LAK on r2SCAN geometries gives a Zn atom (bonded to 5 O at 1.90 to 2.27 Å) in low-density amorphous structure of InGaZnO4 at 5.53 grams per cubic centimetre (quenched structure 4, no defects) (remark: such values missed their lab check; a learned potential made the glass) a ⁶⁷Zn quadrupolar coupling constant C_Q of -21.8 MHz. r2SCAN+rVV10 predicts that one aluminum atom on an unsupported, defect-free monolayer of 1T-HfSe2 (adatom at its binding site) has a net Bader charge of Al of 0.95 e and a shortest aluminum–selenium distance of 2.69 angstrom. rev-vdW-DF2 gives solid Co(C8H12)(C7H7O) (C8H12 has SMILES CC1=C(C)C(C)=C1C, C7H7O has SMILES CC([O-])=C1C=CC=C1) (molecular solid, P-1, 2 f.u. per primitive cell) an average Co–C bond length of 2.018 angstrom, a shortest intermolecular C···H distance of 2.62 angstrom, a shortest intermolecular O···H distance of 2.35 angstrom and a shortest H···H contact between neighboring molecules of 2.29 angstrom. r²SCAN gives an O atom (neighbours Ga at 1.80 Å (which has 4 O), Ga at 1.81 Å (5 O), Ga at 1.93 Å (5 O); H at 2.21 Å; 2.21 Å from the defect) at interstitial H (charge 0; as H on metal; nearest metals Ga at 1.8 Å, Ga at 2.2 Å, Ga at 2.6 Å, Ga at 2.8 Å and Ga at 3.4 Å) in amorphous Ga2O3 (remark: a learned potential made the glass; this form is never the stable one in HSE06) an integrated s spin density within the atom's PAW sphere of 0.004 electrons and a p-orbital spin population in the atom's PAW sphere of 0.042 electrons. r2SCAN+rVV10//rev-vdW-DF2 predicts that the dissociation of adsorbed NH into adsorbed H and N on Co(0001) (remark: not checked against measurements) has a reaction energy E_rxn, non-interacting separate adsorbates of 0.38 eV. ωB97X-D3(BJ) predicts that gaseous SnMe2(tBu) (name: (tert-butyl)dimethyltin) has an energy of zero-point vibrations of 5.255 eV. r2SCAN-D4/SMD//B3LYP-D4 gives the aqueous cleavage of the Si-N bond of Si(OH)3-NHSiH3 (a cluster model of silicon nitride) by NH2OH (by its O) (3 additional explicit H₂O, etchant at 1 mol L⁻¹, associative reaction path) (remark: this method missed its lab check; ωB97M-V's Si-N barriers are far below those from measured etch rates) a Gibbs free energy barrier at 25 °C (largest rise from the reactants or any preceding minimum) of 68.7 kJ mol⁻¹ and a decadic logarithm of the Eyring–Polanyi rate per bond in s⁻¹ at 25 °C with etchant at 1 mol dm⁻³ of 0.8. r2SCAN+rVV10 predicts that HfCl4 adsorbed on a full inhibitor layer of acetic acid (bound by AcOH + OH* → C2H3O2* + H2O; 3.9 per nm²), less one molecule per cell, on amorphous Ta2O5 with 4.7 OH per nm² (1.27 nm² cell) (remark: not checked against measurements; one patch of a glass that a learned potential made; the slab has a lower form) has a molecular adsorption energy (negative if bound) of -2.04 eV. ωB97M-V/SMD//B3LYP-D4 predicts that the aqueous cleavage of the B-O bond of [B(OH)F2-OSiH3]⁻ (a cluster model of borosilicate glass) by F⁻ (3 further explicit waters, etchant at 1 mol/L, dissociative path) (remark: this method missed its lab check; continuum solvation is poor at so high a charge) has a G(reactant complex) − G(separated reactants) at 25 °C of 39.1 kJ mol⁻¹, a G_INT − ΣG(isolated reactants) at 25 °C for the bond-broken intermediate with the vacated site unoccupied of 130.9 kJ mol⁻¹ and a Gibbs energy ΔG of the post-reactive complex relative to the reactants at infinite separation (25 °C) of 44.4 kJ mol⁻¹. PBE0-D3(BJ) gives the gas-phase reaction Si(CH2Ph)F3 → SiF3 + CH2Ph a reaction enthalpy for bond cleavage at 298 K of 348.7 kJ mol⁻¹ and an entropy of reaction at 298 K and 1 bar of 178 J/(mol K). rev-vdW-DF2 predicts that CF2 on a (2×2)-O overlayer at hcp hollows on Ru(0001), θ_O = 1/4 ML (coverage 0.99 per nm², reacted: split into CF (on Ru) and F (on Ru), 1 C-F bond opened) (remark: not checked against measurements; other products may be lower) has a reactive adsorption energy from the gas (negative if exothermic) of -3.22 eV. ωB97M-V/SMD//B3LYP-D4 predicts that aqueous Si–N bond cleavage by HF and H3O⁺ at a Si(NH2)-NH corner site of the Si4(NH)6 cage model of silicon nitride (other corners H-terminated) (adduct-free direct pathway, 1 M etchant as a preformed complex, 3 added explicit waters) (remark: this method missed its lab check; the change with temperature is unreliable; ωB97M-V's Si-N barriers are far below those from measured etch rates) has a Gibbs free energy barrier at 80 °C (largest rise from the reactants or any preceding minimum) of 14.2 kJ mol⁻¹ and a log10 of the reaction rate per bond in 1/s from the Eyring equation at 80 °C with the preassociated etchant complex at 1 M of 10.8.